Calculated properties

* Ca2AuIn7 [P-4m2]: r2SCAN meta-GGA CIE 1976 lightness 84, a* value 1, b* value -3, C* 3
* Ti3VS4 [P2/m]: HSE06 hybrid DFT theoretical Eg 0.0 eV
* SrAu6In2Al2 [C2/m]: r2SCAN meta-GGA theoretical Eg 0.0 eV
* NbFeRuAl [F-43m], 57Fe Mössbauer effect: r2SCAN meta-GGA isomer shift (IS) at the Fe site relative to α-Fe 0.19 mm/s, ΔEQ(Fe) 0.00 mm/s
* Hf4AuAlC2 [P-6m2]: r2SCAN meta-GGA formation energy -0.8 eV atom⁻¹
* LaMnRhGe2 [I-4m2]: r2SCAN meta-GGA minimum manganese–germanium bond distance d_min 2.52 angstrom, minimum rhodium–germanium bond distance d_min 2.52 angstrom, minimum lanthanum–germanium bond distance d_min 3.23 angstrom
* Ti4AuZnC2 [P-6m2]: r2SCAN meta-GGA modulus of rigidity 80.0 GPa, Young's modulus E 204 GPa, Poisson's coefficient ν 0.27, volumetric mass density 7.21 g/cm³, B 149 GPa, universal anisotropy 0.29
* SrMg5Al2 [Immm]: r2SCAN meta-GGA ρλ along the worst axis 18.7 ×10⁻¹⁶ Ω m²